Simulation summary

LAK with a full core hole on r²SCAN geometries run on amorphous InGaZnO_x (In/Ga/Zn molar ratio 1/2/1), O atom (of a hydroxyl; neighbours Ga at 1.87 Å (which has 4 O), Ga at 1.89 Å (5 O); H at 1.016 Å; 1.02 Å from the defect) at interstitial H (charge +1; as a hydroxyl; nearest metals Ga at 2.3 Å, Ga at 2.6 Å, In at 2.7 Å, Ga at 2.8 Å and In at 3.0 Å) (remark: such values missed their lab check; a learned potential made the glass) finished: defect-induced shift of the same atom's O K-edge onset = 1.84 eV, E_centroid(with defect) − E_centroid(without defect) for the same atom's O K-edge absorption = 1.11 eV
r²SCAN with half a core hole run on amorphous InGaZnO_x (In/Ga/Zn molar ratio 2/1/2), O atom (of a hydroxyl; neighbours Zn at 2.07 Å (which has 4 O), In at 2.27 Å (6 O), In at 2.37 Å (6 O); H at 0.970 Å; 0.97 Å from the defect) at interstitial H (charge +1; as a hydroxyl; nearest metals Zn at 2.4 Å, In at 2.7 Å, In at 2.7 Å, In at 2.8 Å and Zn at 2.9 Å) (remark: such values missed their lab check; a learned potential made the glass) finished: defect-induced shift of the same atom's O K-edge onset = 2.09 eV, E_centroid(with defect) − E_centroid(without defect) for the same atom's O K-edge absorption = 1.35 eV
LAK with a full core hole on r²SCAN geometries run on amorphous InGaZnO4 (cooled at 270 K/ps), O atom (neighbours Ga at 1.86 Å (which has 4 O), Zn at 1.96 Å (5 O), In at 2.22 Å (6 O), In at 2.30 Å (5 O); 1.55 Å from the defect) at an O vacancy (charge +2; the missing O was bonded to 3 In and 1 Zn; nearest metals In at 1.8 Å, Zn at 2.2 Å, In at 2.4 Å, In at 2.6 Å and Zn at 3.3 Å) (remark: such values missed their lab check; a learned potential made the glass; includes a lasting rearrangement of the glass) finished: defect-induced shift of the same atom's O K-edge onset = 0.36 eV, E_centroid(with defect) − E_centroid(without defect) for the same atom's O K-edge absorption = 0.18 eV
r²SCAN with half a core hole run on amorphous InGaZnO_x (In/Ga/Zn molar ratio 2/3/1), O atom (neighbours Ga at 1.85 Å (which has 4 O), In at 2.09 Å (5 O), In at 2.14 Å (4 O); 2.57 Å from the defect) at an O vacancy (charge +2; the missing O was bonded to 3 In; nearest metals In at 2.2 Å, In at 2.4 Å, In at 2.7 Å, Ga at 2.8 Å and Zn at 3.3 Å) (remark: such values missed their lab check; a learned potential made the glass) finished: defect-induced shift of the same atom's O K-edge onset = -0.16 eV, E_centroid(with defect) − E_centroid(without defect) for the same atom's O K-edge absorption = -0.27 eV